{"formula": "ScMnNS", "sg": "P4/mmm", "xc": "r²SCAN+SOC", "D(E) averaged from about 0.2 eV below to about 0.2 eV above EF [states/eV per atom]": 0.222, "max. atomic spin moment ms [μ_B]": 4.133, "maximum absolute site-resolved orbital moment m_orb [μ_B]": 0.004}